First-principles data

Within r2SCAN+rVV10//rev-vdW-DF2, the reaction MoCp2Cl* + AlH3Cl* → MoHCp2Cl* + AlH2Cl* on Mo(110) (remark: this method puts whole depositions too far uphill; an adsorbate's ring lies on the surface, and has nearly left its metal; a bond is so stretched that an adsorbate may be little more than its pieces) is found to have a reaction energy (each species adsorbed separately) of -0.52 eV.

Within PBEsol on HSE06 geometries, the Hf–Si complex (Hf_Al–Si_Al) in theta-Al2O3 (charge +1, spin 1/2, on the Al site with 4 O at a mean 1.77 Å and the Al site with 6 O at a mean 1.93 Å, about Cs symmetry, nucleus: O with 2 Al at 1.76 to 1.81 Å and 1 Hf at 2.04 Å, 2.04 Å from the atom with the most spin, mean of 2 alike) (remark: this charge is never the stable one) is found to have an isotropic ¹⁷O hyperfine coupling a of -31.1 MHz, an axial ¹⁷O hyperfine coupling b (A∥ = a + 2b) of -7.36 MHz, a quadrupole coupling eQVzz/h of ¹⁷O of -1.31 MHz and a net spin on the atom (in its Voronoi cell) of 0.072 electrons.

Within RPBE on rescaled r2SCAN geometries, the bound B–vacancy pair, with the vacancy on the Ti site, in TiSi2 [No. 63] (B next to 3 Si and 3 Ti, host Si displaced off the lattice sites, including the vacancy's formation, B taken from B2H6 with release of H2, removed Ti referred to the pure element) (remark: not checked against measurements) is found to have a solution energy (without zero-point energy) of 4.10 eV and a solution energy (with zero-point energy from r2SCAN) of 3.76 eV.

Li on Ga's site next to a vacancy of O in β-Ga2O3 [C2/m] (on the Ga site with 6 O neighbours at a mean 2.00 Å and the O site with 3 Ga neighbours at a mean 1.87 Å, net spin 1 μB at charge -1 and 0 μB at charge -2, in a metastable form at charge -1) was studied in DFT-r2SCAN (remark: one charge is never the lowest (negative U); the host also self-traps holes; such barriers missed their lab check, and real ones can be far lower), where its Marcus capture barrier (hole capture at charge -2) equals 0.06 eV.

Within HSE06 (relaxed in HSE06), an O vacancy holding one H in amorphous In-Si oxide (In:Si = 14:1) (remark: a learned potential made the glass; not checked against measurements) is found to have a standard deviation over sites of the reaction energy per H of filling the vacancy from H2 gas (charge +2 when empty and +1 when filled, Fermi level at the conduction band minimum) of 0.25 eV.

a free-standing (111) film of 3 cation layers cut from polar orthorhombic (Pca21) HfO2 (polar axis c, with 4 × (O replaced by 2 F) on each face per 45 Å² cell) was studied in r2SCAN+rVV10 (remark: not checked against measurements; it may have no barrier to the lower form; only metastable), where its mean bond length of F bound to 2 cations (inside the film) equals 2.14 Å and its mean Bader charge of F bound to 2 cations (inside the film) equals -0.79 e.

Within DFT-r2SCAN, an O atom (bonded to 2 Ga and 1 Zn; 3.68 Å from the defect) at an O vacancy (charge 0; the missing O was bonded to 2 Ga and 1 Zn; nearest metals Ga at 1.7 Å, Zn at 1.9 Å, Ga at 2.9 Å, Ga at 3.0 Å and Ga at 3.6 Å) in amorphous Ga-Zn-O with Ga:Zn = 1:1 (remark: such values missed their lab check; a learned potential made the glass; includes a lasting rearrangement of the glass) is found to have a quadrupole coupling C_Q of ¹⁷O of 5.83 MHz and a field-gradient asymmetry η of 0.18.

Within r2SCAN+rVV10, an SnS-type monolayer of SnSiTe2 (Si and Te above, Sn and Te below) (relaxed from a polar start) (remark: not checked against measurements; another form is lower than the polar one) is found to have a shortest Sn-Te distance (Sn with 5 neighbors) of 2.89 Å, a longest Sn-Te distance (Sn with 5 neighbors) of 3.36 Å, a shortest Si-Te distance (Si with 5 neighbors) of 2.65 Å and a longest Si-Te distance (Si with 5 neighbors) of 3.60 Å.

a shorted metal-ferroelectric-metal structure of Pca2_1 Hf0.5Zr0.5O2(001) with W(110) as top and bottom electrodes (8 cation planes thick, ordered alloy, bcc W strained to fit the film, single domain, polarization counted from cubic fluorite, with Ge in place of all the outermost cations at its top interface, at the bottom electrode) was studied in PBEsol with a finer k-mesh on r2SCAN+rVV10 geometries (remark: the same calculation in r2SCAN+rVV10 missed its lab check; an interface reacted; includes any change in the interface's bonding), where its change in the electron barrier on polarization switching (pointing away from the electrode minus toward it) equals -0.52 eV.

Within rev-vdW-DF2, SiH2Cl adsorbed on Co/Si-terminated CoSi(100) precovered with 4.3 PF3 per nm² (1.17 nm² cell) is found to have a shortest bond from adsorbate Si to surface Co of 2.27 Å, a longest Si-H bond length within the adsorbate of 1.50 Å and a Si-Cl bond length within the adsorbate of 2.10 Å.

the intermediate in the aqueous cleavage of the Ti-N bond of TiF3-NH2 (a cluster model of the oxidised surface of a nitride of Ti) by HO2⁻ (keeping its O-O bond) (3 further explicit waters, etchant at 1 mol/L, a path on which the metal first binds the new group; at this point: with the bond whole and a new group other than water on the metal) was studied in B3LYP-D4/C-PCM, where its Ti-N distance (bond to the leaving group) equals 2.230 Å.

Within r2SCAN-D4//ωB97X-D3(BJ), the gas-phase dissociation VCpF → VF + Cp (remark: not checked against measurements) is found to have a bond dissociation energy at 0 K of 4.48 eV.

Within CCSD(T)//ωB97X-D3(BJ), the gas-phase dissociative ionization e⁻ + Ta(OMe)3 → Ta(OMe)2 + OCH3⁺ (rearranged) + 2 e⁻ (remark: not checked against measurements; a ground state's spin is unsure) is found to have a thermochemical threshold energy at 0 K of 12.00 eV.

The band of the scissor of CH2 bonded to C and O (mixed with the antisymmetric deformation of CH3 bonded to C; one mode per cell) at the reacting site after the step O-H* + SiMe3(OEt) → O-SiMe2(OEt)* + CH4 on amorphous SiO2 with 4.1 OH/nm² (1.5 nm² cell) was studied in r2SCAN+rVV10 (remark: not checked against measurements; one small patch, and a learned potential made the glass; the product may have lower forms), where its infrared intensity (per cell, field normal to the surface) equals 0.5 km/mol.

Within optB88-vdW//rev-vdW-DF2, CH3OH(ads) → CH2OH(ads) + H(ads) on Rh(111) at an O precoverage of 11.9 nm⁻² (1.01 nm² cell) (remark: the same calculation in rev-vdW-DF2 missed its lab check on clean surfaces' barriers; the layer rearranges into a higher form than its reference, and a lower one may exist; the barrier may be too high, as the path starts above the reactants' lowest state) is found to have a reverse activation barrier from the separately adsorbed products of 0.30 eV.

The Li–S complex (Li_Al–S_N) in AlN (charge -1, atom: Li with 3 N at 1.96 to 1.98 Å and 1 S at 2.18 Å, part of the defect) was studied in PBEsol ΔSCF on r2SCAN geometries (remark: such values missed their lab check, which had only other elements), where its core-level Li 1s binding-energy shift (relative to Li on Al's site at charge -2) equals 0.48 eV.